{"formula": "CuPt₃Co₂", "sg": "P4/mmm, tetragonal", "case": "(101) surface, 5.2 Å film", "xc": "PBEsol+SOC", "remark": "doubtful: it includes the strain energy of another functional's geometry", "surface energy [J m-2]": 2.23}
{"formula": "SnZr₃N", "sg": "Cmcm, orthorhombic", "case": "(100) surface, 3.4 Å film", "xc": "DFT (LDA)", "remark": "doubtful: it includes the strain energy of another functional's geometry", "surface energy [J m-2]": 2.10}
{"formula": "FeCoNi", "sg": "P4/mmm", "case": "(110) surface, 6.9 Å film", "xc": "MEAM (force field)", "surface energy [J m-2]": 2.08}
{"formula": "In₄Cu₅Ni₃", "sg": "P3̄m1, trigonal", "case": "(101̄0) surface, 3.7 Å film", "xc": "DFT-HSE06", "remark": "doubtful: it includes the strain energy of another functional's geometry", "surface energy [J m-2]": 1.23}
{"formula": "TiCeGe", "sg": "I4/mmm, tetragonal", "case": "(100) surface, 4.0 Å film", "xc": "PBEsol+SOC", "surface energy [J m-2]": 1.54}
{"formula": "AuCo₂Hf₂", "sg": "P4/mbm, tetragonal", "case": "(100) surface, 6.9 Å film", "xc": "DFT (LDA)", "remark": "doubtful: it includes the strain energy of another functional's geometry", "surface energy [J m-2]": 2.57}
{"formula": "Y₂Ba₃O₆", "sg": "I4/mmm, tetragonal", "case": "(101) surface, 12.8 Å film", "xc": "DFT-r2SCAN", "surface energy [J m-2]": 0.66}
{"formula": "PbO₂", "sg": "Pnnm, orthorhombic", "case": "(001) surface, 8.5 Å film", "xc": "DFT-HSE06", "remark": "doubtful: it includes the strain energy of another functional's geometry", "surface energy [J m-2]": 1.30}
{"formula": "ordered BeSe₀.₅Te₀.₅", "sg": "I4̄2d, tetragonal", "case": "(110) surface, 9.5 Å film", "xc": "DFT-r2SCAN", "surface energy [J m-2]": 0.48}
{"formula": "ordered GeS₀.₅Te₀.₅", "sg": "P2₁/m, monoclinic", "case": "(100) surface, 17.3 Å film", "xc": "DFT-r2SCAN", "remark": "doubtful: the cells may differ in a second way, such as a distortion that only some of them made, so their differences needn't come from the stated change", "surface energy [J m-2]": 0.02}
{"formula": "NiNb₂Ge₂", "sg": "C2/m, monoclinic", "case": "(100) surface, 17.1 Å film", "xc": "DFT-PBEsol", "surface energy [J m-2]": 2.02}
{"formula": "MnAl", "sg": "P4/mmm", "case": "(101) surface, 8.5 Å film", "xc": "HISS", "remark": "doubtful: it includes the strain energy of another functional's geometry", "surface energy [J m-2]": 1.14}
{"formula": "ordered In₀.₈Ga₀.₂P₀.₈Sb₀.₂", "sg": "Imm2, orthorhombic", "case": "(100) surface, 8.4 Å film", "xc": "HSE12s+SOC", "remark": "doubtful: it includes the strain energy of another functional's geometry", "surface energy [J m-2]": 0.60}
{"formula": "Ga₂ZnAu₂La", "sg": "P3̄m1, trigonal", "case": "(112̄0) surface, 6.6 Å film", "xc": "DFT-HSE06", "remark": "doubtful: it includes the strain energy of another functional's geometry", "surface energy [J m-2]": 1.04}
{"formula": "NiPt₄Fe₄", "sg": "I4/mmm, tetragonal", "case": "(100) surface, 16.1 Å film", "xc": "EAM (force field)", "surface energy [J m-2]": 2.93}
{"formula": "CoLaC₂", "sg": "Amm2, orthorhombic", "case": "(010) surface, 11.3 Å film", "xc": "DFT (LDA)", "remark": "doubtful: it includes the strain energy of another functional's geometry", "surface energy [J m-2]": 2.08}
{"formula": "rock-salt SnAs", "case": "(110) surface, 8.1 Å film", "xc": "PET-OMat-S (machine-learned potential)", "surface energy [J m-2]": 0.35}
{"formula": "HgK₂Te₂", "sg": "C2/m, monoclinic", "case": "(010) surface, 3.5 Å film", "xc": "DFT (LDA)", "remark": "doubtful: it includes the strain energy of another functional's geometry", "surface energy [J m-2]": 0.18}
{"formula": "AlNb₄B", "sg": "P4/mcc, tetragonal", "case": "(101) surface, 5.8 Å film", "xc": "DFT-r2SCAN", "surface energy [J m-2]": 2.63}
{"formula": "ε-Ti₂N", "case": "(101) surface, 5.1 Å film", "xc": "SevenNet-l3i5 (machine-learned potential)", "surface energy [J m-2]": 1.71}
{"formula": "RbCl₃", "sg": "P1̄, triclinic", "case": "(100) surface, 5.5 Å film", "xc": "PET-OMat-S (machine-learned potential)", "surface energy [J m-2]": 0.05}
{"formula": "Ni₂Ir", "sg": "I4/mmm, tetragonal", "case": "(001) surface, 15.4 Å film", "xc": "rVV10", "remark": "doubtful: it includes the strain energy of another functional's geometry", "surface energy [J m-2]": 2.39}
{"formula": "Pt₂RhB", "sg": "Pmmn, orthorhombic", "case": "(100) surface, 8.3 Å film", "xc": "DFT-PBEsol", "remark": "doubtful: the cells may differ in a second way, such as a distortion that only some of them made, so their differences needn't come from the stated change", "surface energy [J m-2]": 2.17}
{"formula": "ZnTaTiC", "sg": "R3m, rhombohedral", "case": "(112̄0) surface, 6.1 Å film", "xc": "GAM", "remark": "doubtful: it includes the strain energy of another functional's geometry", "surface energy [J m-2]": 2.53}